Q: What does rev-vdW-DF2 give for Mo(CH2CHCHCH2)(ads) on Mo(110)?
A: The minimum Mo-Mo bond length between adsorbate and surface is 2.39 Å, the d(C_ads–Mo_surf), shortest is 2.17 Å, the d(H_ads–Mo_surf), shortest is 2.10 Å, the molybdenum–carbon bond length in the adsorbate is 2.38 Å, the molybdenum–hydrogen bond length in the adsorbate is 2.08 Å and the d_max(C-C) within the adsorbate is 1.49 Å.